{"compound": "InVSe2", "space_group": "P-6m2", "system": "(11-20) surface, 9.8 Å film", "method": "HISS", "workfunction [eV]": 4.94}
{"compound": "Y2RhAl4Ge2", "space_group": "I4/mmm", "system": "(101) face, 8.1 Å film", "method": "DFT-HSE06", "remark": "doubtful: it includes the strain energy of another functional's geometry", "specific surface energy [J/m2]": 1.47}
{"compound": "Sc3AlN4", "space_group": "P2/m", "method": "DFT (LDA)", "calculated energy of the lowest unoccupied state relative to the highest occupied state [eV]": 0.135}
{"compound": "TaWMoSi6", "space_group": "I4mm", "system": "neutral Ta-on-W antisite (Ta_W), 36-atom cell", "method": "optB88-vdW", "density of electronic states g(E) within roughly 0.4 eV on either side of the Fermi level [states/eV per atom]": 0.223}
{"compound": "RbO4I", "space_group": "I41/a", "system": "(100) surface, 9.0 Å film", "method": "DFT-r2SCAN", "remark": "doubtful: two programs disagree under PBEsol", "calculated E_g (direct) [eV]": 2.684}
{"compound": "nickel(II) telluride", "space_group": "R3m", "system": "(11-20) face, 15.5 Å film", "method": "DFT-r2SCAN", "⟨d_NN⟩ [Å]": 2.505, "height difference between the highest and lowest nuclei in the film [Å]": 14.24, "shortest interatomic distance d_min [Å]": 2.458}
{"compound": "Rb2Pt3S4", "space_group": "Fmmm", "system": "(110) face, 5.5 Å film", "method": "HISS+SOC", "ionisation energy [eV]": 3.78}
{"compound": "La2PtAs2", "space_group": "P63/mmc", "system": "Bi substitutional on As (Bi_As) (6-fold site), 1 in 12", "method": "DFT-r2SCAN", "density of electronic states g(E) within roughly 0.4 eV on either side of the Fermi level [states/eV per atom]": 0.184}